r2SCAN gives monoclinic Bi$_2$In$_3$O$_8$ (C2/m, #12) a d ln μ/d ln V of the magnetic moment μ of 5.15 and an inverse volume compressibility of 120 GPa.
r2SCAN gives Y3Fe2B2N3 (I4/mmm) a d ln μ/d ln V of the magnetic moment μ of 2.21 and an inverse volume compressibility of 161 GPa.
r2SCAN gives orthorhombic Mn$_5$Al$_2$B$_2$ (Cmce, #64) a d ln μ/d ln V of the magnetic moment μ of 1.41 and an inverse volume compressibility of 121 GPa.
r2SCAN predicts that tetragonal YHf$_2$Co$_3$ (P4/mmm, #123) has a d ln μ/d ln V of the magnetic moment μ of 1.49 and an inverse volume compressibility of 125 GPa.
r²SCAN+U predicts that orthorhombic CsFePO$_4$·6H$_2$O (Imm2, #44) has a d ln μ/d ln V of the magnetic moment μ of 0.00 and an inverse volume compressibility of 42.9 GPa.
r2SCAN gives tetragonal TiV$_2$Pd (P4$_2$/mmc, #131) a d ln μ/d ln V of the magnetic moment μ of 5.61 and an inverse volume compressibility of 148 GPa.
r²SCAN+rVV10 gives orthorhombic Ca$_4$SiN (Cmcm, #63) a d ln μ/d ln V of the magnetic moment μ of 0.09 and an inverse volume compressibility of 27.5 GPa.
r2SCAN gives monoclinic Mn$_2$RhSe$_4$ (Cm, #8) a d ln μ/d ln V of the magnetic moment μ of 0.36 and an inverse volume compressibility of 58.1 GPa.
r²SCAN+rVV10 gives monoclinic Ba$_6$Pd$_2$Au (C2/m, #12) a d ln μ/d ln V of the magnetic moment μ of -2.19 and an inverse volume compressibility of 12.2 GPa.
r2SCAN gives monoclinic Ni$_2$Rh$_2$IrPt$_2$ (C2/m, #12) a d ln μ/d ln V of the magnetic moment μ of 4.02 and an inverse volume compressibility of 246 GPa.
r2SCAN predicts that tetragonal Hf$_5$Fe$_4$Pt (P4/mmm, #123) has a d ln μ/d ln V of the magnetic moment μ of 2.68 and an inverse volume compressibility of 160 GPa.
r2SCAN gives tetragonal SmMn$_4$Co$_8$ (I4/mmm, #139) (remark: 4f moments left out) a d ln μ/d ln V of the magnetic moment μ of 0.69 and an inverse volume compressibility of 129 GPa.
r2SCAN predicts that cubic antiperovskite AgMn3N has a d ln μ/d ln V of the magnetic moment μ of 0.57 and an inverse volume compressibility of 131 GPa.
r²SCAN+rVV10 predicts that rhombohedral Y$_8$PtSb$_3$Te$_4$ (R$\bar{3}$m, #166) has a d ln μ/d ln V of the magnetic moment μ of 1.68 and an inverse volume compressibility of 63.0 GPa.
r2SCAN gives tetragonal Sc$_2$MgMnC (P4/mmm, #123) a d ln μ/d ln V of the magnetic moment μ of 0.82 and an inverse volume compressibility of 90.9 GPa.
r2SCAN predicts that orthorhombic Hf$_2$Ti$_3$Zn$_3$ (Pmmm, #47) has a d ln μ/d ln V of the magnetic moment μ of 2.26 and an inverse volume compressibility of 105 GPa.
r2SCAN predicts that hexagonal Ni$_2$ZrSi (P6$_3$/mmc, #194) has a d ln μ/d ln V of the magnetic moment μ of 3.79 and an inverse volume compressibility of 186 GPa.
r2SCAN gives hexagonal TiCoC (P$\bar{6}$2m, #189) a d ln μ/d ln V of the magnetic moment μ of 1.52 and an inverse volume compressibility of 274 GPa.
r2SCAN gives MnCo5 (Cmmm) a d ln μ/d ln V of the magnetic moment μ of 0.52 and an inverse volume compressibility of 178 GPa.
r²SCAN+rVV10 predicts that hexagonal scandium monotelluride (P$\bar{6}$m2, #187) has a d ln μ/d ln V of the magnetic moment μ of 0.68 and an inverse volume compressibility of 66.9 GPa.
r2SCAN gives Nb5VW2 (I4/mmm) a d ln μ/d ln V of the magnetic moment μ of 4.97 and an inverse volume compressibility of 188 GPa.
r2SCAN predicts that cubic ScRuRhSb (F$\bar{4}$3m, #216) has a d ln μ/d ln V of the magnetic moment μ of 1.07 and an inverse volume compressibility of 179 GPa.
r2SCAN gives MoMnRh2 (I4/mmm) a d ln μ/d ln V of the magnetic moment μ of 1.15 and an inverse volume compressibility of 215 GPa.
r2SCAN predicts that orthorhombic CuRhVS$_4$ (Imma, #74) has a d ln μ/d ln V of the magnetic moment μ of 1.12 and an inverse volume compressibility of 110 GPa.
r2SCAN predicts that rhombohedral ordered Sr$_{0.25}$Ca$_{0.75}$Rh$_2$ (R3m, #160) has a d ln μ/d ln V of the magnetic moment μ of 4.12 and an inverse volume compressibility of 130 GPa.
r2SCAN gives monoclinic CaLaC (C2/m, #12) a d ln μ/d ln V of the magnetic moment μ of -0.26 and an inverse volume compressibility of 23.2 GPa.
r2SCAN predicts that TbCd2 (P6/mmm) (remark: 4f moments left out) has a d ln μ/d ln V of the magnetic moment μ of -1.24 and an inverse volume compressibility of 58.9 GPa.
r2SCAN predicts that cubic Fe$_3$Sb (Fm$\bar{3}$m, #225) has a d ln μ/d ln V of the magnetic moment μ of 0.97 and an inverse volume compressibility of 135 GPa.
r2SCAN gives hexagonal MnTa$_4$S$_8$ (P6$_3$/mmc, #194) a d ln μ/d ln V of the magnetic moment μ of 0.56 and an inverse volume compressibility of 63.1 GPa.
r²SCAN+U predicts that triclinic La$_4$NiCo$_3$O$_{12}$ (P$\bar{1}$, #2) has a d ln μ/d ln V of the magnetic moment μ of 0.74 and an inverse volume compressibility of 164 GPa.
r2SCAN gives orthorhombic TiPdP (Pnma, #62) a d ln μ/d ln V of the magnetic moment μ of 3.09 and an inverse volume compressibility of 169 GPa.
r2SCAN gives orthorhombic MnNiSi a d ln μ/d ln V of the magnetic moment μ of 0.70 and an inverse volume compressibility of 156 GPa.